First-principles data

unfunctionalized (10-10) face of ZnO in the wurtzite structure, surface Zn atom (bonded to 3 O, and to 2 O of the adsorbate; level with the adsorbate-free surface's top heavy atom) beside reacted acetylacetone (enol) (split into C5H7O2 (on Zn) and H (on O)), adsorption density 0.75 nm⁻²; r2SCAN+rVV10 (remark: other products may be lower); minimum Zn–O bond length 1.97 Å; distance from Zn to its farthest bonded O neighbor 2.08 Å; r(Zn_surf–O_ads) 2.08 Å